DFT results

monoclinic Nb₅Ta₂ (space group C2/m), neutral niobium-site vacancy (V_{Nb}) (next to 5 Nb and 3 Ta), Nb-rich limit, 28-atom supercell
functional: mBEEF
remark: doubtful: it includes the strain energy of another functional's geometry
formation energy: 3.11 eV

tetragonal Fe₅NiPd₂Pt₂ (space group P4mm), (110) surface plane, film thickness 3.7 Å
functional: r2SCAN
net magnetic moment: 1.88 μB/atom

tetragonal ordered SrMo₀.₅W₀.₅O₄ (space group I4̄m2)
functional: r2SCAN
remark: doubtful
hole mass (harmonic mean over directions): 8.258 m_e

TiCuGeSi (space group P4/nmm), neutral Si vacancy, 32-atom cell
functional: r2SCAN
density of states within about 0.4 eV of the Fermi level: 0.459 states/eV per atom

tetragonal K₂O₆SnTi (space group P4mm), manganese replacing titanium (Mn_{Ti}), substitution level 1/4
functional: LDA
remark: doubtful
density of states within about 0.4 eV of the Fermi level: 0.754 states/eV per atom
net spin moment of the cell: 0.000 μB

tetragonal Al₄EuRhSi₂ (space group P4/mmm)
functional: PBEsol
density of states within about 0.4 eV of the Fermi level: 0.595 states/eV per atom
spin polarisation near the Fermi level: 60.44 %
largest spin moment on one atom: 6.496 μB

Ti3PN (space group Cmcm), (110) surface, 6.0 Å film
functional: HSE06
remark: doubtful: it includes the strain energy of another functional's geometry
surface energy: 2.40 J/m2

monoclinic H₄I₂MgO₂ (space group C2/m), sulfur replacing iodine (S_{I}), substitution level 1/6
functional: PBEsol
substitution energy: 2.30 eV

orthorhombic ordered CdS₀.₅Te₀.₅ (space group Pmn2₁), neutral cadmium-site vacancy (V_{Cd}) (next to 3 S and 1 Te), 32-atom supercell, elemental reference states
functional: r2SCAN+rVV10
formation energy: 3.45 eV

hexagonal Mo₃NiRu₂ (space group P6̄m2), neutral ruthenium-site vacancy (V_{Ru}), 54-atom host supercell
functional: r2SCAN
density of states within about 0.4 eV of the Fermi level: 0.883 states/eV per atom

orthorhombic CaCuSn (space group Pnma), arsenic replacing tin (As_{Sn}), substitution level 1/8
functional: HSE12s
density of states within about 0.4 eV of the Fermi level: 0.346 states/eV per atom

tetragonal ordered Cd₀.₂Hg₀.₄Zn₀.₄Te (space group I4̄m2), (100) surface plane, film thickness 8.9 Å
functional: vdW-DF3-opt2
electron affinity: 4.31 eV

monoclinic ordered Zn₀.₅Cd₀.₅SbTe₂Cl (space group C2/m)
functional: r2SCAN
mean electron effective mass: 0.20 m_e

BaSrAl2 (space group Cmcm)
functional: HSE06
remark: doubtful: it includes the strain energy of another functional's geometry
formation energy: -0.25 eV/atom

Ti3Rh4Au (space group R-3m), (10-10) surface, 3.8 Å film
functional: PET-OMAD-S (machine-learned potential)
surface energy: 2.08 J/m2

tetragonal Hf₃MoRu₂ (space group P4/mmm), (110) surface plane, film thickness 9.1 Å
functional: r2SCAN
work function: 4.39 eV